Computed values

At the r2SCAN-L level, AlNb2Mo (Immm, no. 71) shows a volume of 16.9 Å3/atom.
At the HSE06+D3(BJ) level, C12H6N2O2S2 (P21/c) (at 2 GPa) (remark: doubtful) shows an effective mass of electrons of 1.97 m_e.